Calculated properties

Task: estimate the r²SCAN result for HfBe$_{2}$C$_{2}$ [P$\bar{3}$m1].
Answer: volume per atom 9.2 Å^3/atom